Calculated properties

CoPtNiAl3 in P4mm by MACE-MPA-0 (machine-learned potential) -> K$_0$ 187 GPa
SrAl2Ge2O8 in P-3 by rigid-ion Morse (force field) -> K$_0$ 80 GPa